First-principles data

Within HSE, an N vacancy with added 2 H near the interface of SiO2 on GaN(1-100) (0.5 Å into the GaN from interface 1) (remark: one site in one model; the passivant doesn't stay bonded at the defect) is found to have a net spin magnetic moment in charge state +2 of 1 μB and a maximum on-site spin moment from Hirshfeld partitioning, on Ga, charge state +2 of 0.38 μB.

Within HSE06 on r2SCAN+rVV10 geometries, a 5-layer stack of WSe2 in AbA BcB CaC BcB CaC stacking (bottom-up stacking notation, uppercase anions) (remark: not checked against measurements) is found to have a conduction band edge at a fraction 0.56 of the path from Γ to K with respect to the vacuum level above the slab of -3.624 eV, a fraction of the CBM state localized on layer 1 from the bottom of 15 %, a fraction of the CBM state localized on layer 2 from the bottom of 29 %, a fraction of the CBM state localized on layer 3 from the bottom of 27 %, a fraction of the CBM state localized on layer 4 from the bottom of 23 % and a fraction of the CBM state localized on layer 5 from the bottom of 7 %.

Within CCSD(T)//PBE0-D3(BJ), the gas-phase reaction Si2Cl6 + H2O → Si(SiCl3)Cl2(OH) + HCl (remark: not checked against measurements; the barrier from the reactants' complex may be much higher) is found to have an enthalpy of activation at 298 K (one step, relative to separated reactants) of 72.2 kJ/mol.

Within r2SCAN+rVV10 on rescaled PBEsol geometries, silver as a solute on the (100) face of Cu (Fm3̄m) (surface: vicinal (9 1̄ 1) (no reconstruction), step-edge direction: [011], terrace width: 11.4 Å, coverage: 1 Ag per 7.6 Å of step) (remark: not checked against measurements; the binding is too near zero to tell its sign) is found to have a step binding energy (most stable step site vs. most stable terrace site, positive if the step is favored) of 0.04 eV, a change in step energy per unit length on moving Ag from the terrace to the step of -5 meV/Å, a base-10 logarithm of the occupation of the most favourable step site relative to the most favourable terrace site (dilute Boltzmann approximation, 25 °C) of 0.6, a base-10 logarithm of the occupation of the most favourable step site relative to the most favourable terrace site (dilute Boltzmann approximation, 200 °C) of 0.4 and a base-10 logarithm of the occupation of the most favourable step site relative to the most favourable terrace site (dilute Boltzmann approximation, 400 °C) of 0.3.

Within ωB97M-V//ωB97X-D3(BJ), gas-phase fragmentation of the SO₂Cl₂⁻ anion to SO₂Cl⁻ and atomic chlorine (remark: not checked against measurements) is found to have a dissociation energy D_0 of 1.12 eV.

the gas-phase reaction Hf(CH3O)3Cp + Si(OH)2(OSiH3)2 → Hf(OSi(OH)(OSiH3)2)(CH3O)2Cp + CH3OH (second reactant: a molecular model of a geminal silanol; surface modeled: silica) was studied in PW6B95-D3(BJ)//ωB97X-D3(BJ) (remark: not checked against measurements; the saddle lies below the separated products), where its enthalpy of the singlet transition state relative to the separated reactants at 298 K equals -52.7 kJ/mol.

Ge–O hydrolysis (cluster: Ge(OH)F₂-OGe(OH)₃, model for: GeO₂, reagent and solvent: water) (3 additional explicit water molecules, pure water, associative pathway, not the lowest one found) was studied in ωB97M-V/C-PCM//B3LYP-D4 (remark: this method missed its lab check), where its effective activation Gibbs energy at 25 °C (maximum rise above the lowest preceding minimum, reactants included) equals 33.4 kJ/mol.

Within DD-RSH-CAM, Ti_Mg in MgO is found to have a shortest Ti–O bond length, q = -1 of 2.25 Å and a displacement of Ti from the lattice site in charge state -1 of 0.00 Å.

The etch step (*O)SiF3 + HCl(g) → *OH + SiClF3(g) (HCl breaking the last Si-O back bond; once the site has reacted with 2 HF) on α-cristobalite SiO2(101) with 4.9 single silanols per nm² (1.63 nm² cell) was studied in ωB97M-V//r2SCAN+rVV10 (remark: not checked against measurements), where its adsorption energy before reaction (negative if bound) equals -0.43 eV, its energy of the separated products relative to the separated reactants equals 0.51 eV, its ΔE (separated reactants → separated products, best site) equals 0.42 eV, its ΔE_rxn (separated reactants → adsorbed products, before desorption) equals 0.15 eV and its desorption energy (E_des) of the gas-phase product equals 0.35 eV.

CH3Cl adsorbed on W(110) was studied in rev-vdW-DF2, where its minimum adsorbate–surface Cl–W distance equals 2.57 Å, its internal C-H bond length of the adsorbate equals 1.09 Å and its internal C-Cl bond length of the adsorbate equals 1.83 Å.

Within GGA-PBEsol, GaAs (F4̄3m) (uniaxial tension along [100] superimposed on a constant hydrostatic tensile stress of 2 GPa, other stress components relaxed, stress and strain relative to the hydrostatic state) is found to have a tensile Cauchy stress σ at a strain of 1% of 0.78 GPa, a tensile Cauchy stress σ at a strain of 2.5% of 1.96 GPa, a tensile Cauchy stress σ at a strain of 5% of 3.99 GPa, a tensile Cauchy stress σ at a strain of 7.5% of 6.04 GPa, a tensile Cauchy stress σ at a strain of 10% of 8.04 GPa and a tensile Cauchy stress σ at a strain of 12.5% of 9.92 GPa.

Within HSE06 + Boltzmann transport with a constant mean free path, TaSe₃ (P2₁/m) (relaxed using the r2SCAN functional, b the shortest axis and c the longest) (remark: not checked against measurements; without dispersion, so weakly bound layers or chains may lie too far apart; its Fermi surface is small, so slight doping could change this greatly) is found to have an orbital contribution to the transverse MR ratio (3-axis avg., B·λ = 100 T·nm) of 3.8 %, an orbital contribution to the transverse MR ratio (3-axis avg., B·λ = 1000 T·nm) of 150 %, an orbital Δρ∥/ρ0 averaged over three axes at Bℓ = 100 T·nm of 0.66 % and an orbital Δρ∥/ρ0 averaged over three axes at Bℓ = 1000 T·nm of 8.7 %.

Within HSE06 (relaxed in HSE06), interstitial oxygen in amorphous indium zinc oxide (In:Zn = 1:1) (peroxide site, bond lengths at q = 0: O(1)–Zn 2.02 Å, O(1)–In 2.24 Å, O(2)–In 2.19 and 2.32 Å) (remark: a learned potential made the glass; not checked against measurements, and a related check on crystals missed; one site in one model; includes a lasting rearrangement of the glass) is found to have an E_CBM - E(-/2-) of 0.94 eV and an E(-/2-) - E_VBM of 1.01 eV.

Within HSE06 on r2SCAN+rVV10 geometries, monoclinic (P21/c) ZrO₂ where La and Ga occupy 6.25% and 6.25% of the cation sites and compensating vacancies occupy 3.12% of the O sites (cell and ions relaxed to zero stress, single Zr₂₈La₂Ga₂O₆₂ SQS cell) (remark: not checked against measurements) is found to have a calculated bandgap (counting any defect levels) of 5.33 eV.

zinc interstitial in amorphous Al₂SiO₅ (EF = (E_VBM + E_CBM)/2) was studied in DD-PBE0 on r2SCAN geometries (remark: not checked against measurements; a learned potential made the glass), where its minimum-energy charge state q equals 2 e.

Hf on B's site in Al7BN8 (Cm) (an ordered alloy) was studied in HSE, where its shortest Hf–N bond length, q = +1 equals 2.05 Å, its displacement of Hf from the lattice site in charge state +1 equals 0.17 Å, its shortest Hf–N bond length, q = -1 equals 2.04 Å and its displacement of Hf from the lattice site in charge state -1 equals 0.20 Å.

The initial uptake of Si2H6 with no inhibitor on bare Si(100), with buckled dimers (p(2×2)) versus amorphous Si2N2O with 1.7 NH2, 3.4 OH and 3.4 NH per nm² (precursor at 10 Pa) was studied in transition-state theory on optB88-vdW//r2SCAN+rVV10 (no better than guessing on published processes) (remark: r2SCAN+rVV10 missed its lab check on sticking probabilities; first steps on ideal surfaces, not a film's selectivity; one patch of a glass that a learned potential made; the slab has a lower form; this approach missed its lab check on selectivity), where its log10 of the uptake-rate selectivity for bare Si over Si₂N₂O at 400 °C equals 8.3.

the bond scission of adsorbed SiF₂CH₃ that gives CH₃* and SiF₂* on the Si-terminated (110) surface of Mo₃Si was studied in rev-vdW-DF2 (remark: not checked against measurements), where its reaction energy relative to isolated adsorbed species, without coadsorbate interactions equals 0.15 eV.

the gas-phase dissociation W(O)Me2 → WMe2 + O was studied in B2GP-PLYP-D3(BJ)//ωB97X-D3(BJ) (remark: not checked against measurements; a ground state's spin is unsure), where its bond dissociation energy at 0 K equals 7.86 eV.

decomposition of adsorbed CCNC to adsorbed C2 and adsorbed CN on Al/Co-terminated CoAl(110) was studied in optB88-vdW//rev-vdW-DF2 (remark: not checked against measurements; the program warned about an electronic state), where its reaction energy relative to isolated adsorbed species, without coadsorbate interactions equals -0.67 eV.

Within ωB97M-V//ωB97X-D3(BJ), the reactant complex of the gas-phase ligand exchange Rh(CH2CHCHCH2)Cp + Al(CH3)3 → Rh(CH2CHCHCH2)(CH3) + Al(CH3)2Cp (spin multiplicity 1) (remark: not checked against measurements) is found to have a 298 K enthalpy referenced to the isolated reactants of -44.7 kJ/mol.

Within transition-state theory on rev-vdW-DF2//r2SCAN+rVV10 (no better than guessing on published processes), the initial uptake of tricarbonyl(trimethylenemethane)ruthenium after the inhibitor bis(dimethylamino)dimethylsilane (100 Pa; a full layer wherever it stays) on bare Ru(0001) versus β-Si3N4(0001) with 6.0 OH and 6.0 NH per nm² (precursor at 10 Pa) (remark: this method missed its lab check on sticking probabilities; first steps on ideal surfaces, not a film's selectivity; the slab has a lower form; this approach missed its lab check on selectivity; uptake on Ru(0001) may be too high; uptake on hydroxylated Si3N4 may be too high) is found to have a log₁₀(r(Ru(0001))/r(hydroxylated Si₃N₄)), T = 150 °C of 2.4.

Within transition-state theory on rev-vdW-DF2//r2SCAN+rVV10, the reaction [C2H5O]* + HfCp(NMe2)3 → NMe2* + [C2H5O]Hf(C5H5)(NMe2)2 (HfCp(NMe2)3 = (cyclopentadienyl)tris(dimethylamido)hafnium) at a full inhibitor layer of ethanol (bound by EtOH + OH* → C2H5O* + H2O; 5.9 per nm²) on a-HfO₂ (6.7 OH/nm²) (at a gas pressure of 10 Pa, in a 1.19 nm² simulation cell) (remark: not checked against measurements; a higher saddle may lie on the way; from a constrained structure, not a true saddle; one patch of a glass that a learned potential made; the constraint may raise the top; with estimated vibrations) is found to have a log10(k/s⁻¹) from the adsorbed state at 250 °C of -23.3.

Within GGA-PBEsol, the 180° (010) wall between ferroelectric domains of Pca21 orthorhombic ZrO₂ (under +2% biaxial strain in the plane perpendicular to the polar axis, tetragonal pattern retained, polar layers displaced by ½ unit cell) (remark: not checked against measurements) is found to have a γDW of 216.3 mJ/m², a barrier to translate the whole wall by one step with each O remaining in its original cation tetrahedron of 36.2 mJ/m² and a polarisation change across the wall, with oxygen remaining in its cation tetrahedron of 93.1 μC/cm2.

the aqueous cleavage of the Si-N bond of Si(NH2)2F-NHSiH3 (a cluster model of silicon nitride) by water (helped by H3PO4) (3 further explicit waters, etchant at 1 mol/L, an alternative to the lowest path found, associative path) was studied in ωB97M-V/SMD//B3LYP-D4 (remark: this method missed its lab check; ωB97M-V's Si-N barriers are far below those from measured etch rates), where its effective activation Gibbs energy at 25 °C (maximum rise above the lowest preceding minimum, reactants included) equals 89.9 kJ/mol.

Within HSE06 on r2SCAN geometries, a Zn atom (bonded to 5 O at 2.04 to 2.20 Å) in InGaZnO₄ (amorphous) (pristine, quenched model 5) (remark: such values missed their lab check; a learned potential made the glass) is found to have a zinc-67 quadrupolar coupling C_Q of 11.1 MHz.

The reaction N-H* + HfCl4 → N-HfCl3* + HCl at a full inhibitor layer of benzotriazole (bound by benzotriazole + NH2* → C6H4N3* + NH3; 3.4 per nm²), less one molecule per cell, on amorphous Si₃N₄ surface with 4.3 NH₂ nm⁻² and 4.3 NH nm⁻² (at a gas pressure of 10 Pa, in a 1.16 nm² simulation cell) was studied in transition-state theory on rev-vdW-DF2//r2SCAN+rVV10 (remark: not checked against measurements; from a constrained structure, not a true saddle; its edge-sharing tetrahedra may be unusually reactive; one patch of a glass that a learned potential made; the slab has a lower form; with estimated vibrations), where its log10(k/s⁻¹) from the adsorbed state at 250 °C equals 1.8.

Within DFT-LDA, the perovskite polymorph of KNbO₃ ((001) film at +1% biaxial strain, space group Amm2, pseudocubic axes a ≤ b, single domain at 0 K and fixed strain) (remark: the same calculation in r2SCAN+rVV10 missed its lab check; the cell is polar, so this may be a frozen ferroelectric's response) is found to have a large-signal out-of-plane permittivity over ±1 MV/cm of 140, a field-induced polarization perpendicular to the film at 1 MV/cm of 12.31 μC/cm2 and a stored energy density at an out-of-plane field of 1 MV/cm of 5.14 J/cm³.

layer of C adatoms on the (0001) surface of Ru (surface cell area 1.02 nm²) was studied in rev-vdW-DF2, where its WF at 1.0 per nm² equals 5.39 eV, its mean atoms-in-molecules (Bader) net charge per adsorbate at 1.0 per square nanometre equals -0.63 e, its WF at 3.9 per nm² equals 5.69 eV, its mean atoms-in-molecules (Bader) net charge per adsorbate at 3.9 per square nanometre equals -0.61 e, its WF at 5.9 per nm² equals 5.88 eV and its mean atoms-in-molecules (Bader) net charge per adsorbate at 5.9 per square nanometre equals -0.56 e.

Within HSE06 (partly with r2SCAN force constants) + T-matrix and Boltzmann transport, Ga_B in zinc blende BP (BTE-RTA at 300 K, neutral defect density of 1e20 cm^-3) (remark: the same calculation in r2SCAN missed its lab check) is found to have a frequency below which phonons contribute 50% of κL of 3.3 THz and a Λph at 50% cumulative κph of 420 nm.

Within PBEsol ΔSCF on r2SCAN geometries, Sn_Si–Liᵢ in Si (charge +1, atom: Sn with 4 Si at 2.52 to 2.58 Å and 1 Li at 2.78 Å, part of the defect) (remark: such values missed their lab check, which had only other elements; one k-point can split like atoms by about 0.3 eV) is found to have a Sn 3d BE shift referenced to the tin-on-silicon defect with charge 0 of 0.39 eV.

Within HSE06 on r2SCAN+rVV10 geometries, the non-centrosymmetric Pca2_1 polymorph of bulk Hf₀.₅Zr₀.₅O₂ (ordered alloy, stress-free) (remark: not checked against measurements) is found to have a calculated bandgap of 5.75 eV.